{"compound": "TiCrC2", "space_group": "R-3m", "method": "DFT (PBE)", "calculated band gap [eV]": 0.00}
{"compound": "cubic perovskite BaTiO3", "system": "(001) biaxial strain, ε∥ = +1.5%, ε⊥ = 0", "observed": "BaTiO3 (P4mm): electron mass 6.5 m_e (n-type)", "method": "optB86b-vdW", "mean electron effective mass [m_e]": 0.60}
{"compound": "Fe2PtPdNi4", "space_group": "Pmmm", "method": "EAM (force field)", "volume [Å³/atom]": 11.9}
{"compound": "Cd3ZnSe2Te2", "space_group": "P3m1", "method": "DFT (PBE)", "volume [Å³/atom]": 31.0}
{"compound": "ordered Si0.5Ge0.5", "space_group": "Pmm2", "system": "(001)-plane biaxial strain: +0.8%", "method": "PBE0@PBE", "calculated smallest direct gap [eV]": 1.673}
{"compound": "SrPbTi2O6", "space_group": "P4mm", "method": "HSE03", "calculated smallest direct gap [eV]": 3.046}
{"compound": "EuCdZnP2", "space_group": "P3m1", "method": "MACE-MPA-0 (machine-learned potential)", "volume [Å³/atom]": 21.7}
{"compound": "VSnSe4", "system": "ultrathin sheet, in-plane εxx = εyy = +1.5%", "method": "DFT (PBE)", "calculated band gap [eV]": 0.00}